DFT results

[PBEsol+DMFT] orthorhombic MgVO₃ (Cmcm, orthorhombic): largest lasting magnetic moment of any d shell in the paramagnetic regime = 1.016 μB, max. instantaneous d moment = 1.587 μB
[PET-MAD-S 1.6 (machine-learned potential)] Hf3Zr3CoBi2 (P-62m), -1% biaxial strain in the (0001) plane: strain energy E_s = 2.582 meV/atom, average in-plane stress (tensile positive) = -1.889 GPa
[r2SCAN] hexagonal Hf₂ScN (P6₃/mmc, hexagonal), (10-10)-plane biaxial strain: +3%: mean density of states in a window of roughly ±0.2 eV centred on E_F = 0.935 states/eV per atom, average in-plane stress (tensile positive) = 7.293 GPa
[r2SCAN+rVV10] C6H6BrN (P21/m), at 6 GPa: calculated energy band gap = 3.63 eV